DFT results

## CoTcTi2 (space group Fm-3m), pair: Co Tc
a learned potential results
lowest energy to swap two atoms with a machine-learned force field (MLFF-optimized cells, not reoptimized by DFT): 0.29 eV
MLIP energy of the most stable alternative ordering relative to the crystal (smallest cells, or any cell if clearly below the crystal, relaxed with the MLIP but not DFT): 6 meV atom⁻¹